DFT results

Formula; Space group; Case; Method; Result
CoPdAs; Pnma; (100) surface, 13.0 Å film; GGA-PBE; surface energy 1.37 J/m²
TiAlC2; R-3m; -; GGA-PBE; "density of states within about 0.2 eV of the Fermi level 0.456 states/eV per atom; mean Fermi velocity 4.614 10⁵ m/s; shear modulus (Hill average) 93.89 GPa; Young's modulus (Hill average) 245.9 GPa; elastic constant C11 365.0 GPa; elastic constant C12 139.0 GPa"
NaLaCd4P4; P2/m; (100) surface, 7.0 Å film; HSE06@PBE; electron affinity 2.91 eV
bismuth oxyselenide; I4/mmm; (101) slab, 3.7 Å thick layer; r²SCAN; computed band gap 1.94 eV
FeNiB2; Amm2; (010) slab, 5.7 Å thick layer; GGA-PBEsol; "mean distance to the nearest neighbour 1.906 Å; distance between the film's outermost nuclei 4.171 Å; shortest distance between two atoms 1.751 Å"
ErTlSeTe; R3m; -; MACE-MPA-0 (machine-learned potential); "shear modulus (Hill average) 19.90 GPa; Young's modulus (Hill average) 49.88 GPa; elastic constant C11 62.64 GPa; elastic constant C12 16.08 GPa; elastic constant C13 22.18 GPa; elastic constant C33 56.98 GPa"
SnSiO4; P-421m; (100) slab, 6.8 Å thick layer; r²SCAN; computed band gap 2.76 eV
RuGe; Pm-3m; (110) slab, 8.5 Å thick layer; r²SCAN; work function 4.74 eV